Computed values

formula	symmetry	system	theory	remark	result	measured
CuInO2	C2/m	-	HSE06 hybrid DFT	-	computed band gap 1.68 eV	-
BaMgOPo	P6_3mc	biaxially strained by +2% in the (0001) plane	HSE06 hybrid DFT	-	volume 29.2 Å³ per atom	-
HfSc2Zn	P4/mmm	in the MgSc2Hf lattice	rVV10	-	density of states within about 0.2 eV of the Fermi level 1.215 states/eV per atom; mean Fermi velocity 2.075 10⁵ m/s	-
HLaS	P-6m2	-	SCAN	-	electron effective mass 0.41 electron masses	-
MgN2Si	R-3m	-	DFT (PBEsol)	-	density of states within about 0.2 eV of the Fermi level 0.078 states/eV per atom	-
MgAl2SeSTe2	P1	-	DFT (PBEsol)	-	lowest optical phonon at the zone centre (negative if imaginary) 60.66 cm⁻¹; mean electronic relative permittivity 6.388; long-wavelength refractive index (mean over directions) 2.527	-
Cu3Sn4	C2/m	+1.12% shear deformation between [100] and [010]	PET-OMat-S (machine-learned potential)	-	energy relative to the unstrained cell 0.169 meV/atom; shear stress 0.230 GPa	-
SiW	P2_13	-	PET-OMAD-S (machine-learned potential)	-	shear modulus (Hill average) 120.5 GPa; Young's modulus (Hill average) 308.4 GPa; elastic constant C11 370.4 GPa; elastic constant C12 164.7 GPa; elastic constant C44 134.0 GPa; Poisson's ratio (Hill average) 0.280	-
AsBaInO6Sr	F-43m	-	GW (G0W0@r2SCAN)	-	computed smallest direct gap 2.181 eV	-
Rb2BaCd2O4	C2/m	-	r2SCAN meta-GGA	-	volume 21.2 Å³ per atom	-
BiCs2S3SeY	Pm	-	HLE17	-	hole mass (harmonic mean over directions) 0.649 m_e	-
PbRh10Sn	C2/m	+2% [100] uniaxial strain	WC	-	computed band gap 0.00 eV	-
BeCdP4Pb2	I-4	-	PBEsol+D3	doubtful: it includes the strain energy of another functional's geometry	formation energy 0.03 eV per atom	-
Ga4BAs3Sb2	Cm	-	PET-OMat-S (machine-learned potential)	-	formation energy -0.11 eV per atom	-
B1 NZr	-	biaxially strained by -1.5% in the (111) plane	r2SCAN meta-GGA	-	resistivity times mean free path, ρλ (in the basal plane) 6.907 10⁻¹⁶ Ω m²; resistivity times mean free path, ρλ (along c) 6.783 10⁻¹⁶ Ω m²; energy relative to the unstrained cell 7.324 meV/atom; mean in-plane stress, positive in tension -6.824 GPa	-
Al2O4Zn spinel	Fd-3m	-	HSE06+BSE	-	refractive index at 589 nm with excitons 1.833	refractive index 1.8 (gahnite, at 589 nm, approximate value)
Ca3N6W2	I4/mmm	biaxially strained by -1.2% in the (001) plane	PET-MAD-S 1.6 (machine-learned potential)	-	energy relative to the unstrained cell 4.368 meV/atom; mean in-plane stress, positive in tension -4.325 GPa	-
AlTa2Zr3	Cmmm	-	r2SCAN+rVV10	-	density of states within about 0.4 eV of the Fermi level 1.025 states/eV per atom	-
CGe3PbSi3	Pmm2	biaxially strained by +2.4% in the (100) plane	HSE06 hybrid DFT	-	lowest optical phonon at the zone centre (negative if imaginary) 81.05 cm⁻¹	-
Al2CO	R-3m	-	HSE06 hybrid DFT	-	computed band gap 1.76 eV	-
LaS4Tl2Y	P2/m	-	DFT (PBEsol)	-	volume 26.6 Å³ per atom	-
ZrSn3SSe7	P3m1	-	rVV10	-	bulk modulus 35 GPa	-
ScSeO3Cl	P21/m	-	DFT (PBEsol)	-	shear modulus (Hill average) 26.20 GPa; Young's modulus (Hill average) 68.52 GPa; highest zone-centre vibration of the computed cell 852.7 cm⁻¹; Poisson's ratio (Hill average) 0.308; longitudinal speed of sound in a polycrystal 5.312 km/s; transverse speed of sound in a polycrystal 2.799 km/s	-
AgAu3C4N4S4	Pm	-	r2SCAN meta-GGA	doubtful	hole mass (harmonic mean over directions) 0.789 m_e	-